InBPSb [Pmm2] | SCAN | mean density of states in a window of roughly ±0.2 eV centred on E_F 0.432 states/eV per atom | ⟨v_F⟩ 7.124 10⁵ m/s
Fe2AlB2 MAB phase, -1% (100) biaxial strain | SevenNet-l3i5 (machine-learned potential) | E(ε) − E(0) 0.867 meV atom⁻¹ | avg. in-plane stress (+ = tension) -1.449 GPa
tetragonal Ni3Os [I4/mmm, #139] | SevenNet-l3i5 (machine-learned potential) | shear modulus (VRH average) 102.1 GPa | polycrystalline Young's modulus (Hill) 277.9 GPa | c11 398.6 GPa | c12 313.6 GPa | c13 280.7 GPa | c33 433.1 GPa
monoclinic Th3B2C3 [P2/m, #10], uniaxial strain ε = +2% along [001] | r2SCAN | distance from Th to its farthest first-shell neighbor 3.093 Å | mean ε_trans -0.371 %
Sn3ZrS4Se4 [P-3m1] | LDA (remark: doubtful: it includes the strain energy of another functional's geometry) | heat of formation -0.7 eV per atom
trigonal ordered HgS0.5Se0.5 [P3m1, #156], +3% (0001) biaxial strain | PBE | average volume per atom 30 Å3/atom
monoclinic GeSi2N4 [Pm, #6], -2% (001) biaxial strain | vdW-DF-cx | calculated minimum vertical band gap 3.605 eV
CuAlCl2Br2 [Cm], +2% uniaxial strain along [010] | PBE+D3(BJ) | average volume per atom 23 Å3/atom
GeSe, sheet | PBE | EA 3.5 eV
orthorhombic ordered In0.5Ga0.5P [Pmn21, #31], uniaxial strain ε = +1% along [100] | HSE06@PBE | calculated minimum vertical band gap 1.854 eV; vs measured: unstrained In0.5Ga0.5P (alloy, F-43m): band gap = 1.85 eV (direct)
B1 ZrC | PBE (remark: without LO-TO splitting) | highest optical phonon frequency at Γ 418 cm-1; vs measured: zone-centre TO phonon = 13 THz, or 434 cm⁻¹ (zone-centre optical mode, TO and LO not distinguished)
In3AlP2N2 [Imm2] | PBE | heat of formation -0.1 eV per atom